First-principles data

Pt6PdCoSi2Ge2 [P1, #1], SL with (m, n) = (2, 2) by PET-OMat-S (machine-learned potential) → Hill shear modulus 27.17 GPa, VRH-averaged elastic modulus E 76.62 GPa, VRH Poisson's ratio 0.410, longitudinal acoustic velocity (polycrystalline average) 3.562 km s⁻¹, shear sound speed (polycrystalline) 1.390 km s⁻¹, θ_D from the mean sound velocity 189.7 K
Hf2Zr4Pt3Rh3 intermetallic [Pmmn, #59], SL with (m, n) = (2, 2) by PET-MAD-S 1.6 (machine-learned potential) → Hill shear modulus 57.86 GPa, VRH-averaged elastic modulus E 155.3 GPa, VRH Poisson's ratio 0.342, longitudinal acoustic velocity (polycrystalline average) 4.467 km s⁻¹, shear sound speed (polycrystalline) 2.187 km s⁻¹, θ_D from the mean sound velocity 276.6 K
TiRhCu2Ni2 intermetallic [Imm2, #44], SL with (m, n) = (1, 1) by HSE → Hill shear modulus 75.06 GPa, VRH-averaged elastic modulus E 198.9 GPa, highest phonon frequency at q = 0 for the cell used in the calculation 414.6 cm⁻¹, VRH Poisson's ratio 0.325, longitudinal acoustic velocity (polycrystalline average) 5.679 km s⁻¹, shear sound speed (polycrystalline) 2.893 km s⁻¹
Al2SeSBrCl [Pm, #6], SL with (m, n) = (1, 1) by PET-OMAD-S+D3(BJ) (machine-learned potential) → Hill shear modulus 14.41 GPa, VRH-averaged elastic modulus E 36.98 GPa, VRH Poisson's ratio 0.283
Ni6SiGe [Fm-3m], 1 + 1 superlattice by MACE-MPA-0 (machine-learned potential) → Hill shear modulus 89.14 GPa, VRH-averaged elastic modulus E 232.6 GPa, VRH Poisson's ratio 0.304, longitudinal acoustic velocity (polycrystalline average) 6.122 km s⁻¹, shear sound speed (polycrystalline) 3.245 km s⁻¹, θ_D from the mean sound velocity 484.0 K
FePtCo2Pd8 intermetallic [Pm, #6] by MACE-MPA-0 (machine-learned potential) → Hill shear modulus 63.31 GPa, VRH-averaged elastic modulus E 169.2 GPa, highest phonon frequency at q = 0 for the cell used in the calculation 215.6 cm⁻¹, VRH Poisson's ratio 0.337, longitudinal acoustic velocity (polycrystalline average) 4.712 km s⁻¹, shear sound speed (polycrystalline) 2.339 km s⁻¹
Zr3Ta3AlIr intermetallic [R3, #146], SL with (m, n) = (1, 1) by MACE-MPA-0 (machine-learned potential) → Hill shear modulus 51.52 GPa, VRH-averaged elastic modulus E 138.7 GPa, highest phonon frequency at q = 0 for the cell used in the calculation 185.3 cm⁻¹, VRH Poisson's ratio 0.346, longitudinal acoustic velocity (polycrystalline average) 4.363 km s⁻¹, shear sound speed (polycrystalline) 2.115 km s⁻¹
Hf4Os2Al3In3 intermetallic [P-6m2, #187], SL with (m, n) = (1, 1) by PET-OMAD-S (machine-learned potential) → Hill shear modulus 65.78 GPa, VRH-averaged elastic modulus E 171.0 GPa, highest phonon frequency at q = 0 for the cell used in the calculation 429.5 cm⁻¹, VRH Poisson's ratio 0.300, longitudinal acoustic velocity (polycrystalline average) 4.449 km s⁻¹, shear sound speed (polycrystalline) 2.379 km s⁻¹
Pd2Te [P63/mmc] by PET-MAD-S 1.6 (machine-learned potential) → Hill shear modulus 18.56 GPa, VRH-averaged elastic modulus E 52.77 GPa, C11 130.5 GPa, C12 115.9 GPa, C13 94.75 GPa, C33 135.5 GPa
Y2Ir2Zn intermetallic [Immm, #71] by SevenNet-0 (machine-learned potential) → Hill shear modulus 28.14 GPa, VRH-averaged elastic modulus E 78.43 GPa, highest phonon frequency at q = 0 for the cell used in the calculation 182.3 cm⁻¹, VRH Poisson's ratio 0.393, longitudinal acoustic velocity (polycrystalline average) 3.963 km s⁻¹, shear sound speed (polycrystalline) 1.661 km s⁻¹
vanadium tin antimonide (V2SnSb) [Pmmm, #47], SL with (m, n) = (1, 1) by SevenNet-l3i5 (machine-learned potential) → Hill shear modulus 46.63 GPa, VRH-averaged elastic modulus E 123.7 GPa, VRH Poisson's ratio 0.326, longitudinal acoustic velocity (polycrystalline average) 4.998 km s⁻¹, shear sound speed (polycrystalline) 2.539 km s⁻¹, θ_D from the mean sound velocity 313.9 K
Ta2ZrHfCr2C6 [Pmn2_1, #31], SL with (m, n) = (2, 2) by SevenNet-0 (machine-learned potential) (remark: not the ground state) → Hill shear modulus 118.0 GPa, VRH-averaged elastic modulus E 306.7 GPa, VRH Poisson's ratio 0.299, longitudinal acoustic velocity (polycrystalline average) 6.396 km s⁻¹, shear sound speed (polycrystalline) 3.423 km s⁻¹, θ_D from the mean sound velocity 510.3 K
Hg2SeS [P-4m2, #115], SL with (m, n) = (1, 1) by GGA-PBEsol → Hill shear modulus 14.43 GPa, VRH-averaged elastic modulus E 39.82 GPa, VRH Poisson's ratio 0.380, longitudinal acoustic velocity (polycrystalline average) 3.093 km s⁻¹, shear sound speed (polycrystalline) 1.359 km s⁻¹, θ_D from the mean sound velocity 151.8 K
Ta2NbMo3 intermetallic [C2/m, #12] by PET-MAD-S 1.6 (machine-learned potential) → Hill shear modulus 73.85 GPa, VRH-averaged elastic modulus E 191.8 GPa, VRH Poisson's ratio 0.299, longitudinal acoustic velocity (polycrystalline average) 4.591 km s⁻¹, shear sound speed (polycrystalline) 2.459 km s⁻¹, θ_D from the mean sound velocity 319.1 K